{"compound": "CaPt5Sb", "space_group": "R-3", "method": "DFT (r2SCAN)", "mean Bader atomic volume of calcium [Å3]": 12.7, "mean Bader atomic volume of platinum [Å3]": 19.5, "mean Bader atomic volume of antimony [Å3]": 17.9}
{"compound": "silver zinc germanide Ag14ZnGe", "space_group": "Amm2", "method": "DFT (r2SCAN)", "mean Bader atomic volume of silver [Å3]": 17.3, "mean Bader atomic volume of zinc [Å3]": 14.1, "mean Bader atomic volume of germanium [Å3]": 17.9}